Simulation summary

At the vdW-DF3-opt1 level, Al8MoPt4TaTi2 (#42) (remark: doubtful: it includes the strain energy of another functional's geometry) shows an enthalpy of mixing ΔH_mix from the Pmm2 end members TiMoPt2Al4 and TiTaPt2Al4 of 0.126 meV per atom.